Computed values

r2SCAN gives MgNbZn6 [P4/mmm, tetragonal] a bare intraband plasma frequency ħω_p of 4.22 eV, a lowest principal unscreened plasma frequency of 3.84 eV, an energy of the lowest plasmon mode of 13.97 eV, a localized surface plasmon resonance quality factor −ε1/ε2 at 633 nm of 0.01, an αs (opaque sample) of 40 % and a T_lum (film thickness 10 nm) of 18 %.
r2SCAN gives Ag2In2Mg5 [Cmce, orthorhombic] a bare intraband plasma frequency ħω_p of 5.78 eV, a lowest principal unscreened plasma frequency of 5.27 eV, an energy of the lowest plasmon mode of 10.17 eV, a localized surface plasmon resonance quality factor −ε1/ε2 at 633 nm of 1.8, an αs (opaque sample) of 15 % and a T_lum (film thickness 10 nm) of 22 %.
r2SCAN predicts that AuPd4Zn3 [P4/mmm, tetragonal] has a bare intraband plasma frequency ħω_p of 6.20 eV, a lowest principal unscreened plasma frequency of 5.55 eV, a localized surface plasmon resonance quality factor −ε1/ε2 at 633 nm of 0.36, an αs (opaque sample) of 35 %, a T_lum (film thickness 10 nm) of 29 % and a hyperbolic window width of 0.00 eV.
r2SCAN gives PdTc3 [P63/mmc, hexagonal] a bare intraband plasma frequency ħω_p of 5.58 eV, a lowest principal unscreened plasma frequency of 5.07 eV, an energy of the lowest plasmon mode of 10.16 eV, an αs (opaque sample) of 33 %, a T_lum (film thickness 10 nm) of 7 % and a hyperbolic window width of 0.00 eV.
r2SCAN predicts that Mg4PdPt15 [P4/mmm] has a bare intraband plasma frequency ħω_p of 5.05 eV, a lowest principal unscreened plasma frequency of 4.58 eV, an energy of the lowest plasmon mode of 20.98 eV, a localized surface plasmon resonance quality factor −ε1/ε2 at 633 nm of 0.66, an αs (opaque sample) of 28 % and a T_lum (film thickness 10 nm) of 20 %.
r2SCAN gives AgIrMg2 [P4/mmm, tetragonal] a bare intraband plasma frequency ħω_p of 6.24 eV, a lowest principal unscreened plasma frequency of 3.68 eV, an energy of the lowest plasmon mode of 13.90 eV, a localized surface plasmon resonance quality factor −ε1/ε2 at 633 nm of 0.41, an αs (opaque sample) of 34 % and a T_lum (film thickness 10 nm) of 31 %.
r2SCAN predicts that AuCa2Zn [P21/m, monoclinic] has a bare intraband plasma frequency ħω_p of 4.61 eV, a lowest principal unscreened plasma frequency of 3.54 eV, an energy of the lowest plasmon mode of 4.13 eV, a transparency bandwidth above the plasmon resonance of 0.00 eV, a localized surface plasmon resonance quality factor −ε1/ε2 at 633 nm of 1.5 and an αs (opaque sample) of 29 %.
r2SCAN gives Co2Ga2Mn2NiPt [P-4m2, tetragonal] a bare intraband plasma frequency ħω_p of 5.29 eV, an energy of the lowest plasmon mode of 15.08 eV, an αs (opaque sample) of 48 %, a T_lum (film thickness 10 nm) of 24 %, a hyperbolic window width of 0.00 eV and an avg. Im ε_inter for λ from 800 to 2500 nm of 10.
r2SCAN predicts that Ho3Tl5 [Cmcm] has a bare intraband plasma frequency ħω_p of 3.39 eV, a lowest principal unscreened plasma frequency of 3.24 eV, an energy of the lowest plasmon mode of 11.30 eV, a localized surface plasmon resonance quality factor −ε1/ε2 at 633 nm of 0.31, an αs (opaque sample) of 36 % and a T_lum (film thickness 10 nm) of 21 %.
r2SCAN gives Y2Si3 [Cmcm] a bare intraband plasma frequency ħω_p of 3.43 eV, a lowest principal unscreened plasma frequency of 2.70 eV, an energy of the lowest plasmon mode of 15.80 eV, a localized surface plasmon resonance quality factor −ε1/ε2 at 633 nm of 0.22, an αs (opaque sample) of 41 % and a T_lum (film thickness 10 nm) of 25 %.
r2SCAN predicts that Pd2Ti2Zn [P4/mbm, tetragonal] has a bare intraband plasma frequency ħω_p of 3.42 eV, a lowest principal unscreened plasma frequency of 2.62 eV, an energy of the lowest plasmon mode of 11.74 eV, a localized surface plasmon resonance quality factor −ε1/ε2 at 633 nm of 0.14, an αs (opaque sample) of 39 % and a T_lum (film thickness 10 nm) of 19 %.
r2SCAN gives Mg2ScZr [P4mm, tetragonal] a bare intraband plasma frequency ħω_p of 3.31 eV, a lowest principal unscreened plasma frequency of 1.94 eV, an energy of the lowest plasmon mode of 13.16 eV, a localized surface plasmon resonance quality factor −ε1/ε2 at 633 nm of 0.20, an αs (opaque sample) of 37 % and a T_lum (film thickness 10 nm) of 19 %.
r2SCAN gives Al2GaIr2NiZr3 [Amm2, orthorhombic] a bare intraband plasma frequency ħω_p of 3.63 eV, a lowest principal unscreened plasma frequency of 1.71 eV, an energy of the lowest plasmon mode of 16.82 eV, an αs (opaque sample) of 43 %, a T_lum (film thickness 10 nm) of 17 % and a hyperbolic window width of 0.00 eV.
r2SCAN predicts that Ba6Ag5Bi [Immm] has a bare intraband plasma frequency ħω_p of 2.51 eV, a lowest principal unscreened plasma frequency of 2.15 eV, an energy of the lowest plasmon mode of 8.77 eV, an αs (opaque sample) of 53 %, a T_lum (film thickness 10 nm) of 41 % and a hyperbolic window width of 0.00 eV.
r2SCAN gives Ga8La2Pt [P4/mmm, tetragonal] a bare intraband plasma frequency ħω_p of 4.60 eV, a lowest principal unscreened plasma frequency of 2.99 eV, an energy of the lowest plasmon mode of 13.56 eV, a localized surface plasmon resonance quality factor −ε1/ε2 at 633 nm of 0.19, an αs (opaque sample) of 32 % and a T_lum (film thickness 10 nm) of 15 %.
r2SCAN predicts that AlMgZr3 [Cmcm, orthorhombic] has a bare intraband plasma frequency ħω_p of 2.25 eV, a lowest principal unscreened plasma frequency of 1.62 eV, an energy of the lowest plasmon mode of 14.58 eV, an αs (opaque sample) of 42 %, a T_lum (film thickness 10 nm) of 20 % and a hyperbolic window width of 0.00 eV.
r2SCAN predicts that ordered Hf0.5Zr0.5Rh3 [P4/mmm, tetragonal] has a bare intraband plasma frequency ħω_p of 5.78 eV, an energy of the lowest plasmon mode of 10.19 eV, a localized surface plasmon resonance quality factor −ε1/ε2 at 633 nm of 0.59, an αs (opaque sample) of 36 %, a T_lum (film thickness 10 nm) of 30 % and a hyperbolic window width of 0.00 eV.
r2SCAN predicts that Ti2BiS [R-3m] has a bare intraband plasma frequency ħω_p of 3.53 eV, a lowest principal unscreened plasma frequency of 2.72 eV, an energy of the lowest plasmon mode of 18.84 eV, a localized surface plasmon resonance quality factor −ε1/ε2 at 633 nm of 0.12, an αs (opaque sample) of 42 % and a T_lum (film thickness 10 nm) of 25 %.
r2SCAN gives Rh3SiSr2 [R-3m, rhombohedral] a bare intraband plasma frequency ħω_p of 4.12 eV, a lowest principal unscreened plasma frequency of 3.81 eV, an energy of the lowest plasmon mode of 9.18 eV, a localized surface plasmon resonance quality factor −ε1/ε2 at 633 nm of 0.18, an αs (opaque sample) of 42 % and a T_lum (film thickness 10 nm) of 24 %.
r2SCAN predicts that In3PdPt2Zr3 [P-62m, hexagonal] has a bare intraband plasma frequency ħω_p of 2.74 eV, a lowest principal unscreened plasma frequency of 0.88 eV, an energy of the lowest plasmon mode of 13.18 eV, an αs (opaque sample) of 46 %, a T_lum (film thickness 10 nm) of 16 % and a hyperbolic window width of 0.33 eV.
r2SCAN gives AuBPt3 [C2/m, monoclinic] a bare intraband plasma frequency ħω_p of 5.87 eV, a lowest principal unscreened plasma frequency of 5.17 eV, an energy of the lowest plasmon mode of 23.05 eV, a localized surface plasmon resonance quality factor −ε1/ε2 at 633 nm of 0.55, an αs (opaque sample) of 34 % and a T_lum (film thickness 10 nm) of 31 %.
r2SCAN gives AlCoTa4 [P4/mcc, tetragonal] a bare intraband plasma frequency ħω_p of 2.66 eV, a lowest principal unscreened plasma frequency of 2.54 eV, an energy of the lowest plasmon mode of 20.00 eV, an αs (opaque sample) of 43 %, a T_lum (film thickness 10 nm) of 21 % and a hyperbolic window width of 0.00 eV.
r2SCAN predicts that MgNNi2Pd [P4/mmm, tetragonal] has a bare intraband plasma frequency ħω_p of 3.74 eV, a lowest principal unscreened plasma frequency of 2.78 eV, an energy of the lowest plasmon mode of 16.20 eV, a localized surface plasmon resonance quality factor −ε1/ε2 at 633 nm of 0.10, an αs (opaque sample) of 48 % and a T_lum (film thickness 10 nm) of 33 %.
r2SCAN gives As2CuLa2O2Pt [P-4m2, tetragonal] a bare intraband plasma frequency ħω_p of 3.65 eV, a lowest principal unscreened plasma frequency of 0.54 eV, an energy of the lowest plasmon mode of 1.70 eV, a transparency bandwidth above the plasmon resonance of 0.00 eV, an αs (opaque sample) of 59 % and a T_lum (film thickness 10 nm) of 67 %.